- anatase titanium(IV) oxide, Ti-site Al (Al(Ti)), net spin 2 μB at charge +1 and 1 μB at charge 0: DD-r2SCAN (remark: the same atoms are lower as another defect; the host itself traps this carrier about as well) trap level Et − Ev (+/0) 0.84 eV, donor ionization energy (+/0) 3.13 eV
- near-interface V_Ga at the Al2O3/In0.5Ga0.5As(001) interface, As-terminated, 2.4 Å into the In0.5Ga0.5As from interface 1, the upper As-terminated (001) face of In0.5Ga0.5As against Al2O3, at a site bonded to 4 As: DFT (r2SCAN) (remark: one site in one model; shallow levels aren't counted; includes a wider rearrangement of the stack) stable charge state for EF from EV to EC in In0.5Ga0.5As -1 e
- the reaction Ni(CH2CHCH2)(Cp)* → Ni(CH2CHCH2)* + (Cp)* on Ni/Si-terminated NiSi(111) precovered with 5.2 Cl per nm², 1.16 nm² cell: harmonic transition-state theory on optB88-vdW//rev-vdW-DF2 (remark: the same calculation in rev-vdW-DF2 missed its lab check on clean surfaces' barriers; the saddle has no imaginary mode on a rigid slab; the layer rearranges into a higher form than its reference, and a lower one may exist; the search may have missed a lower arrangement of the layer; DFT didn't follow the whole path; may be too fast, as any rise to the separated fragments isn't counted) log10 of the rate constant of the forward reaction in s⁻¹ at 200 °C 3.2, log10 of the rate constant of the forward reaction in s⁻¹ at 300 °C 4.5, log10 of the rate constant of the forward reaction in s⁻¹ at 400 °C 5.5, log10 of the probability of reaction per impinging gas molecule at 300 °C, provided the layer does not block it -5.3
- the reaction CH3C(O)O* → CH2C(O)O* + H* on Ir(100): harmonic transition-state theory on rev-vdW-DF2 (remark: this method missed its lab check on barriers) log10 of the rate constant of the forward reaction in s⁻¹ at 200 °C 3.3, log10 of the rate constant of the forward reaction in s⁻¹ at 300 °C 4.8, log10 of the rate constant of the forward reaction in s⁻¹ at 400 °C 5.8, log10 of the reverse rate coefficient in s⁻¹ per surface site at 300 °C, for unit coverages of the reacting species 4.4
- gaseous VCl3(NHtBu), name: (tert-butylamido)trichlorovanadium: ωB97M-V//ωB97X-D3(BJ) contribution of vanadium 3d atomic orbitals to the molecular orbital that loses an electron on vertical ionization 76 %, contribution of chlorine 3p atomic orbitals to the molecular orbital that loses an electron on vertical ionization 18 %, rms radius of the hole orbital for vertical ionization 1.3 angstrom
- monoclinic hafnium(IV) oxide, Hf-site W next to an O self-interstitial (W(Hf)–O(i)), charge +1, spin 1/2, about C1 symmetry, nucleus: Hf with 8 O at 2.02 to 2.48 Å, 2.17 Å from the atom with the most spin: r2SCAN on HSE06 geometries (remark: this charge is never the stable one) Voronoi spin population of the atom -0.013 electrons
- cubic diamond (carbon), substitutional Al atom next to a C self-interstitial (Al(C)–C(i)), charge -2, spin 1/2, about Cs symmetry, nucleus: C with 4 C at 1.50 to 1.56 Å, 2.17 Å from the atom with the most spin, mean of 2 alike: hybrid DFT (HSE06) A(¹³C) principal value (smallest in magnitude) 39.7 MHz, principal ¹³C hyperfine coupling constant of intermediate magnitude 40.4 MHz, ¹³C hyperfine principal value Azz (largest in magnitude) 50.5 MHz, core spin-polarisation contribution to the ¹³C Fermi contact term -2.07 MHz
- freestanding (0001)-oriented film of wurtzite AlN (P63mc, 7 cation layers thick), 2×2 cell, with 3 × (OH⁻ added on the positive face and H⁺ added on the negative face), doped with 1 Y for Al per 33 Å² cell, dopants in the outermost cation layer at the polarization's negative face: LDA on r2SCAN+rVV10 geometries (remark: the same calculation in r2SCAN+rVV10 missed its lab check; includes a lasting rearrangement of the host) E_seg(Y) relative to the slab's central layers (negative means segregation is preferred) 0.086 eV per Y
- (101) surface of α-cristobalite SiO2 with 4.9 Q³ silanols/nm², band of the O-H stretch of hydrogen-bonded OH bonded to Si (one mode per cell) at the reacting site before the step O-MoOCl3* + NH3 → O-MoOCl2(NH2)* + HCl (earlier: MoOCl4 binds at O-H and loses Cl as HCl), 1.6 nm² cell: r2SCAN+rVV10 (remark: such values missed their lab check in r2SCAN+rVV10; rough for a hydrogen-bonded group) anharmonic wavenumber ν̃_anh (Morse approximation) 3460 cm^-1
- gallium zinc oxide (amorphous, 1 Ga per 2 Zn), Ga atom (bonded to 4 O; 3.14 Å from the defect) at an O vacancy (charge +2; the missing O was bonded to 4 Zn; nearest metals Zn at 2.2 Å, Zn at 2.6 Å, Zn at 2.8 Å, Ga at 3.1 Å and Zn at 3.3 Å): DFT (r2SCAN) (remark: not checked against measurements; a learned potential made the glass; includes a lasting rearrangement of the glass; without the cell's charged background, about 0.2 eV higher per unit of positive charge; with the core hole its sign may differ) initial-state ΔBE(Ga 1s) vs. the Ga mean in the defect-free film 0.38 eV, defect-induced initial-state shift in the Ga 1s binding energy of the same atom -0.03 eV
- In2O3 (amorphous), O atom (bonded to 4 In; 3.13 Å from the defect) at an O vacancy holding one H (charge +1; as H on metal; the missing O was bonded to 4 In; nearest metals In at 2.0 Å, In at 2.3 Å, In at 2.4 Å, In at 2.8 Å and In at 4.0 Å): LAK on r2SCAN geometries (remark: such values missed their lab check; a learned potential made the glass) oxygen-17 quadrupolar coupling C_Q 3.37 MHz
- Cl migration along the Σ9 (114)[1-10] symmetrical tilt grain boundary in fcc Rh: RPBE (remark: the same calculation in r2SCAN missed its lab check; may depend on the cell's width) minimum activation energy over directions, referenced to bulk diffusion -0.90 eV, Ea,gb(min) − Ea,bulk + ΔE_seg -1.76 eV
- N vacancy near the Si3N4/polar-GaN interfaces, 1.4 Å into the amorphous Si3N4 from interface 2, the N face, (000-1), of GaN against Si3N4: TASK (remark: one site in one model; the same calculation in HSE06 missed its lab check) thermodynamic charge transition level ε(+1/-1) referenced to the GaN valence band maximum 2.34 eV
- wurtzite AlN in P63mc, Ga on Al's site next to interstitial N, charge +1, spin 1, about Cs symmetry, nucleus: Al with 4 N at 1.84 to 1.88 Å, 2.62 Å from the atom with the most spin, mean of 2 alike: r2SCAN on HSE06 geometries e²qQ/h of ²⁷Al 12.3 MHz, Voronoi spin population of the atom 0.026 electrons
- otherwise clean Si(001)-2×1, with its top layer of Ge, reaction SiHCl* → SiH* + Cl* (decomposition of an adsorbed fragment; the group's Cl moves to a surface Ge atom that is three or more bonds from its site) bridging neighbouring atoms of two dimers in one row (Ge and Ge), 2.36 nm² cell: RPBE//r2SCAN+rVV10 (remark: not checked against measurements; the reference surface relaxed to a lower form) ΔrE 0.32 eV
- indium gallium oxide (amorphous, 3 In per 1 Ga), O atom (bonded to 2 In and 1 Ga; 3.11 Å from the defect) at an O vacancy with one H 2.3 Å away (charge -1; as H on metal; the missing O was bonded to 4 In; the metals nearest to the vacant site are Ga at 1.6 Å, In at 2.2 Å, In at 2.3 Å, In at 2.6 Å and In at 3.7 Å): DFT (r2SCAN) (remark: such values missed their lab check; a learned potential made the glass; it may ionize in a larger cell; metals trap two of the electrons, and in HSE06 such forms are almost never as stable as charge +1) oxygen-17 quadrupolar coupling C_Q 5.28 MHz, quadrupolar asymmetry parameter ηQ 0.31